Simulation summary

Task: estimate the DFT-LDA result for L10 titanium aluminide.
Answer: lowest zone-center optical phonon frequency (negative if imaginary) 272.5 cm^-1